Simulation summary

The point defect $\mathrm{Al_{i}}$ in tetragonal magnesium cadmium zinc selenide MgCdZn$_2$Se$_4$ [I-42m, tetragonal] was studied in r2SCAN+rVV10, against HSE06's band edges, where its defect donor level below the conduction band edge equals 0.21 eV and its depth of the deepest CTL from the closest band edge equals 0.82 eV.
The point defect $\mathrm{P_{i}}$ in orthorhombic yttrium scandium oxide YScO$_3$ [Ibca, orthorhombic] was studied in r2SCAN, against HSE06's band edges, where its defect donor level below the conduction band edge equals 1.91 eV, its E$_A$ − E$_V$ equals 3.70 eV and its depth of the deepest CTL from the closest band edge equals 2.57 eV.